DFT results

Crystal; Symmetry; Case; Theory; Remark; Energy gain on moving from the preferred terrace site to the preferred step site (positive if more stable at the step) [eV]; Change in step energy per unit length on moving Bi from the terrace to the step [meV/Å]; log10 of the step-to-terrace site occupancy ratio (most stable site of each, dilute Boltzmann estimate at 25 °C); log10 of the step-to-terrace site occupancy ratio (most stable site of each, dilute Boltzmann estimate at 200 °C); log10 of the step-to-terrace site occupancy ratio (most stable site of each, dilute Boltzmann estimate at 400 °C)
Cu; #225; solute element Bi at the (100)-oriented free surface, unreconstructed vicinal (9 -1 1) surface, steps along [011], terrace width 11.4 Å, one Bi atom per 7.6 Å of step length; RPBE on rescaled PBEsol geometries; the same calculation in r2SCAN+rVV10 missed its lab check; 0.15; -20; 2.6; 1.6; 1.1